Simulation summary

[PBEsol on r²SCAN geometries] Ti3AlC(001)/m-HfO2(001)/Ti3AlC(001) stack, interstitial B (0.6 Å outside the electrode's outer plane; nearest its centre are B at 0.0 Å, Al at 2.1 Å and Al at 2.1 Å) in a stack (remark: atoms' shifts narrowly missed their lab check; one small model of the interface; the stack's own moments are left out): initial-state Ti 2p binding-energy shift caused by the defect (mean over 2 atoms 3.9 Å from the defect's centre) = -0.01 eV